First-principles data

atomic F adsorbed on Mo(321); r2SCAN+rVV10//rev-vdW-DF2 (remark: the same calculation in rev-vdW-DF2 missed its lab check on binding energies); Gibbs adsorption energy within the harmonic approximation at 200 °C and 10 Pa -4.79 eV; Gibbs adsorption energy within the harmonic approximation at 300 °C and 10 Pa -4.58 eV; Gibbs adsorption energy within the harmonic approximation at 400 °C and 10 Pa -4.37 eV
C2H6 adsorbed on Ru(10-11); optB88-vdW//rev-vdW-DF2 (remark: the same calculation in rev-vdW-DF2 missed its lab check on binding energies); Gibbs adsorption energy within the harmonic approximation at 200 °C and 10 Pa 0.60 eV; Gibbs adsorption energy within the harmonic approximation at 300 °C and 10 Pa 0.80 eV; Gibbs adsorption energy within the harmonic approximation at 400 °C and 10 Pa 1.00 eV